* baddeleyite-type HfO2, Sc_Hf-Zr_Hf complex, charge +1, spin 1, about C1 symmetry, nucleus: Sc with 7 O at 2.11 to 2.21 Å, part of the defect, 2.16 Å from the atom with the most spin: HSE (remark: not checked against measurements; the sign means little, as η is near 1) scandium-45 quadrupole coupling constant (QCC) 9.64 MHz, nuclear quadrupole coupling asymmetry η 0.90
* 4H-SiC, As_Si-Sc_Si complex, 4H polytype, charge +1, spin 1/2, on the hexagonal site of Si and the quasi-cubic site of Si, about Cs symmetry, nucleus: Sc with 5 C at 2.09 to 2.89 Å, part of the defect, 2.16 Å from the atom with the most spin: r2SCAN on HSE06 geometries (remark: not checked against measurements) scandium-45 quadrupole coupling constant (QCC) 15.3 MHz